Calculated properties

ZrNbCu₂Sn₄ (Cm), at 16 GPa | BEEF-vdW | D(E) averaged from about 0.4 eV below to about 0.4 eV above EF: 0.304 states/eV per atom
Pd₄CoIr₇ (C2) | DFT (PBEsol) | D(E) averaged from about 0.4 eV below to about 0.4 eV above EF: 1.180 states/eV per atom | spin polarization near the Fermi level: -0.80 % | maximum site-projected spin moment: 1.790 Bohr magnetons
Ta₆CrMo₅ (Immm), -1.5% biaxial strain in the (010) plane | DFT (PBEsol) | D(E) averaged from about 0.4 eV below to about 0.4 eV above EF: 0.755 states/eV per atom | strain energy: 9.642 meV per atom | mean in-plane stress (negative in compression): -6.692 GPa
WMo3O8 (Immm), on the lattice of WTi3O8 | r2SCAN meta-GGA | D(E) averaged from about 0.4 eV below to about 0.4 eV above EF: 0.504 states/eV per atom
Re₃Pt₁₂Cu (P4/mmm) | r2SCAN meta-GGA | D(E) averaged from about 0.4 eV below to about 0.4 eV above EF: 1.103 states/eV per atom | arithmetic mean of the Voigt and Reuss shear moduli: 100.6 GPa | Young's modulus (Voigt–Reuss–Hill average): 270.0 GPa | elastic stiffness coefficient c11: 385.6 GPa | elastic stiffness coefficient c12: 241.1 GPa | elastic stiffness coefficient c13: 236.4 GPa
HfTi2PdNi3P4 (Pm) | DFT (PBEsol) | D(E) averaged from about 0.4 eV below to about 0.4 eV above EF: 0.378 states/eV per atom | arithmetic mean of the Voigt and Reuss shear moduli: 87.48 GPa | Young's modulus (Voigt–Reuss–Hill average): 225.2 GPa | Poisson's ratio (Hill): 0.287 | aggregate compressional wave velocity VP: 6.290 km/s | polycrystalline transverse sound velocity: 3.439 km/s
Ba₄Co₄SiGe₃ (I4mm), -1% biaxial strain in the (001) plane | N12 | D(E) averaged from about 0.4 eV below to about 0.4 eV above EF: 0.758 states/eV per atom | strain energy: 1.576 meV per atom | mean in-plane stress (negative in compression): -0.911 GPa
C₄N₅S₃ (P1̄), -1% uniaxial strain along [010] | DFT-LDA | D(E) averaged from about 0.4 eV below to about 0.4 eV above EF: 0.188 states/eV per atom
RuIrO₄ (Pmn2₁), -1.2% biaxial strain in the (001) plane | DFT (PBEsol) (remark: doubtful: the average over energy may be far from the value at the Fermi level itself, and can even change the other way) | D(E) averaged from about 0.4 eV below to about 0.4 eV above EF: 0.539 states/eV per atom
Ti2Pt3S4Se6 (P3m1), at 2 GPa | mBEEF | D(E) averaged from about 0.4 eV below to about 0.4 eV above EF: 0.289 states/eV per atom
BaNb₅O₈ (P4/m), +1.5% biaxial strain in the (001) plane, other dimensions held | r2SCAN meta-GGA | D(E) averaged from about 0.4 eV below to about 0.4 eV above EF: 0.170 states/eV per atom | strain energy: 7.542 meV per atom | mean in-plane stress (negative in compression): 5.881 GPa
Sc₆Ru₃Pt₂ (Immm) | DFT (PBEsol) | D(E) averaged from about 0.4 eV below to about 0.4 eV above EF: 0.490 states/eV per atom
FeCo₃Ni₁₂ (P4/mmm) | r2SCAN meta-GGA | D(E) averaged from about 0.4 eV below to about 0.4 eV above EF: 1.003 states/eV per atom | spin polarization near the Fermi level: -72.03 % | maximum site-projected spin moment: 3.111 Bohr magnetons
HfTa₂VO₈ (C222), at 3 GPa | MS2 | D(E) averaged from about 0.4 eV below to about 0.4 eV above EF: 0.234 states/eV per atom | spin polarization near the Fermi level: 77.85 % | maximum site-projected spin moment: 2.344 Bohr magnetons
CoNi₁₂Ag₃ (P4/mmm) | HSE06 hybrid DFT (remark: doubtful: the cells may be in different spin or electronic states, so their differences needn't come from the stated change) | D(E) averaged from about 0.4 eV below to about 0.4 eV above EF: 0.474 states/eV per atom | spin polarization near the Fermi level: -54.86 % | maximum site-projected spin moment: 2.284 Bohr magnetons
NbMo₃Se₂Te₆ (P3m1) | HSE06 hybrid DFT | D(E) averaged from about 0.4 eV below to about 0.4 eV above EF: 0.229 states/eV per atom